Calculated properties

Compound	Symmetry	System	Method	Eg (HSE06 starting point for G₀W₀) [eV]
Ni5O6	C2/m	-	DFT (HSE06)	1.58
CoFeAlO4	Imma, #74	start: HSE06	DFT (HSE06)	2.26
AgCoF3	R-3c, #167	start: HSE06	DFT (HSE06)	3.03
LiMnFe2O4	P1	start: HSE06	DFT (HSE06)	1.20